{"compound": "Mn₂GaC", "space_group": "R3m", "method": "DFT-r2SCAN", "reflectance (λ = 450 nm) [%]": 47, "reflectance (λ = 550 nm) [%]": 54, "reflectance (λ = 633 nm) [%]": 55, "reflectance (λ = 650 nm) [%]": 55}
{"compound": "TaWIr₆", "space_group": "P4/mmm", "method": "DFT-r2SCAN", "reflectance (λ = 450 nm) [%]": 64, "reflectance (λ = 550 nm) [%]": 62, "reflectance (λ = 633 nm) [%]": 59, "reflectance (λ = 650 nm) [%]": 59}
{"compound": "Sr₂Zn₄Ge₃Si", "space_group": "P4̄m2", "method": "DFT-r2SCAN", "reflectance (λ = 450 nm) [%]": 56, "reflectance (λ = 550 nm) [%]": 48, "reflectance (λ = 633 nm) [%]": 43, "reflectance (λ = 650 nm) [%]": 43}
{"compound": "NbVNiPt", "space_group": "Pmmm", "method": "DFT-r2SCAN", "reflectance (λ = 450 nm) [%]": 55, "reflectance (λ = 550 nm) [%]": 60, "reflectance (λ = 633 nm) [%]": 67, "reflectance (λ = 650 nm) [%]": 67}